DFT results

| crystal | symmetry | case | functional | remark | result |
|---|---|---|---|---|---|
| Hf2Si2PI | P4mm | +2% uniaxial strain along [001] | AM05 | - | calculated band gap 0.00 eV |
| LaBiLu2O6 | P-3m1 | - | SevenNet-0 (machine-learned potential) | - | lowest optical phonon at the zone centre (negative if imaginary) -25.76 cm⁻¹ |
| α-TiPd | - | uniaxially strained by +4.5% along [010] | PET-MAD-S 1.6 (machine-learned potential) | - | lowest optical phonon at the zone centre (negative if imaginary) 79.87 cm⁻¹ |
| ordered Sn0.5Ge0.25Si0.25O2 | Pm | +0.75% isotropic strain within the (001) plane | PBEsol | - | volume 10.4 Å³ per atom |
| Ga2NSb | R3m | - | PBE | - | formation energy 0.20 eV per atom |
| Cs4CdNi3F12 | R-3m | - | PBEsol | - | calculated band gap 1.14 eV |
| Sr2TiSnO6 | I4/m | -4.5% biaxial strain in the (100) plane, other dimensions held | PBEsol | - | calculated band gap 3.66 eV |
| ZrPtS4 | P2/c | - | PBE+D3(BJ) | - | lattice constant a 5.682 Å; lattice constant b 6.883 Å; lattice constant c 6.161 Å; density 5.716 g/cm³; mean distance to the nearest neighbour 2.440 Å; β of the conventional cell 91.61 ° |
| Cd2BeS2Se | P3m1 | - | MS2 | doubtful: it includes the strain energy of another functional's geometry | formation energy -0.65 eV per atom |
| Ag3VF8 | Cmcm | - | PBE+U | - | magnetic moment 0.00 μB per atom |
| L12 Pt3Sn | Pm-3m | - | PBEsol | without LO-TO splitting | highest zone-center phonon 176 cm⁻¹ |
| Ge2OF2 | C2/m | (001)-plane biaxial strain: -1.5%, cell clamped out of plane | r²SCAN+rVV10 | - | calculated smallest direct gap 3.563 eV |
| ordered Cd0.75Zn0.25Se0.5Te0.5 | P3m1 | - | SevenNet-0 (machine-learned potential) | - | formation energy -0.53 eV per atom |
| YInAlN3 | I4mm | in the YInGaN3 lattice | PBE | - | electron effective mass 0.11 electron masses |
| Th2BiN2 | I4/mmm | - | PBEsol | - | density of states within about 0.2 eV of the Fermi level 0.168 states/eV per atom; shear modulus (Hill average) 40.95 GPa; Young's modulus (Hill average) 103.9 GPa; elastic constant C11 163.5 GPa; elastic constant C12 58.14 GPa; elastic constant C13 42.06 GPa |
| ordered Sn0.5Si0.5S0.5Se1.5 | P3m1 | - | r²SCAN+D3(BJ) | - | calculated smallest direct gap 1.333 eV |